Calculated properties

Q: What does TASK on r2SCAN+rVV10 geometries give for 2H-MoS2 (P63/mmc) with Se on 6.25% of the S sites (2.3×10²¹ cm⁻³) (bulk layered crystal, periodic array of neutral dopants, at the undoped r2SCAN+rVV10 lattice, no spin-orbit coupling) (remark: not checked against measurements; other states lie between the host-like edges)?
A: The calculated E_LUMO − E_HOMO of the doped cell over the sampled k-points is 1.108 eV.

Task: estimate the TASK on r2SCAN geometries result for Si3Ge (space group P-4m2) in which N replaces 3.12% of the Ge atoms (3.8×10²⁰ cm⁻³) (ordered alloy, periodic array of neutral dopants, at the undoped r2SCAN lattice, site symmetry m, no spin-orbit coupling) (remark: not checked against measurements; another form is close in energy, and other methods may prefer it).
Answer: calculated E_LUMO − E_HOMO of the doped cell over the sampled k-points 0.513 eV